PBE0-D3(BJ) on r2SCAN+rVV10 geometries predicts that one He atom in Y2O3 in the amorphous state (at one cell's bottleneck, in a ring of 3 Y and 3 O atoms, centred 1.68 Å from the nearest atom of the undisturbed glass, closest contact He to O 2.08 Å) (remark: not checked against measurements; a learned potential made the glass; bonds of the glass change) has an E_TS − E_gas for permeation (TS: highest point of the easiest path through the glass, gas: free-gas reference state) of 1.39 eV and an E_TS − E_min for diffusion (TS: highest point of the easiest path through the glass, min: lowest-energy site) of 1.25 eV.

r2SCAN+rVV10 gives one Xe atom in normal-density amorphous SiO2 generated by bond switching (at one cell's bottleneck, in a ring of 7 Si and 7 O atoms, centred 2.25 Å from the nearest atom of the undisturbed glass, closest contact Xe to O 2.77 Å) (remark: not checked against measurements; the glass is a bond-switching model) an E_TS − E_gas for permeation (TS: highest point of the easiest path through the glass, gas: free-gas reference state) of 2.51 eV, an E_TS − E_min for diffusion (TS: highest point of the easiest path through the glass, min: lowest-energy site) of 2.47 eV and a zero-point energy correction to the permeation barrier of 0.02 eV.

r2SCAN+rVV10 predicts that one He atom in Y2Si2O7 in the amorphous state (remark: not checked against measurements; a learned potential made the glass) has a median permeation barrier over 5 cells (highest point on the lowest-barrier path through the glass, relative to the free gas) of 1.22 eV, a zero-point-corrected permeation barrier (maximum along the most favorable pathway through the glass, referenced to the isolated gas-phase species, median of 5 simulation cells) of 1.30 eV, a median migration energy E_m of 5 model cells (deepest site to the peak of the lowest-barrier path across the glass) of 1.18 eV and an E_top − E_site for diffusion, ZPE included (highest point of the easiest path through the glass above the lowest-energy site, 5-cell median) of 1.22 eV.

rev-vdW-DF2 on r2SCAN+rVV10 geometries gives one H2O molecule in As2Se3 in the amorphous state (at one cell's bottleneck, centred 1.99 Å from the nearest atom of the undisturbed glass, closest contact H to Se 2.32 Å) (remark: not checked against measurements; a learned potential made the glass; one of the path's saddles is unconfirmed, so the barrier may be too low; a lower path may be missing) an E_TS − E_gas for permeation (TS: highest point of the easiest path through the glass, gas: free-gas reference state) of 0.26 eV and an E_TS − E_min for diffusion (TS: highest point of the easiest path through the glass, min: lowest-energy site) of 0.80 eV.

r2SCAN+rVV10 gives one Ar atom in Ta3N5 in the amorphous state (at one cell's bottleneck, in a ring of 5 Ta and 5 N atoms, centred 1.58 Å from the nearest atom of the undisturbed glass, closest contact Ar to N 2.49 Å) (remark: not checked against measurements; a learned potential made the glass; bonds of the glass change; a lower path may be missing) an E_TS − E_gas for permeation (TS: highest point of the easiest path through the glass, gas: free-gas reference state) of 6.58 eV, an E_TS − E_min for diffusion (TS: highest point of the easiest path through the glass, min: lowest-energy site) of 5.43 eV and a zero-point energy correction to the permeation barrier of 0.03 eV.

PBE0-D3(BJ) on r2SCAN+rVV10 geometries predicts that one N2 molecule in Ga2O3 in the amorphous state (remark: not checked against measurements; a learned potential made the glass; for the intact gas, which may also react with the glass; in some cells one of the path's saddles is unconfirmed, so the barrier may be too low, or a lower path may be missing, or the barrier is only a lower bound for its path) has a median permeation barrier over 5 cells (highest point on the lowest-barrier path through the glass, relative to the free gas) of 4.47 eV and a median migration energy E_m of 5 model cells (deepest site to the peak of the lowest-barrier path across the glass) of 3.73 eV.

r2SCAN+rVV10 predicts that one Ne atom in MgSiO3 in the amorphous state (at one cell's bottleneck, in a ring of 1 Mg, 4 Si and 5 O atoms, centred 1.77 Å from the nearest atom of the undisturbed glass, closest contact Ne to O 2.28 Å) (remark: not checked against measurements; a learned potential made the glass) has an E_TS − E_gas for permeation (TS: highest point of the easiest path through the glass, gas: free-gas reference state) of 1.72 eV, an E_TS − E_min for diffusion (TS: highest point of the easiest path through the glass, min: lowest-energy site) of 1.76 eV and a zero-point energy correction to the permeation barrier of 0.04 eV.

PBE0-D3(BJ) on r2SCAN+rVV10 geometries predicts that one H2 molecule in amorphous HfAl2O5 (remark: not checked against measurements; a learned potential made the glass; for the intact gas, which may also react with the glass; may be too low, as a cell with no path isn't counted; in some cells one of the path's saddles is unconfirmed, so the barrier may be too low) has a median permeation barrier over 4 cells (highest point on the lowest-barrier path through the glass, relative to the free gas) of 1.52 eV and a median migration energy E_m of 4 model cells (deepest site to the peak of the lowest-barrier path across the glass) of 1.35 eV.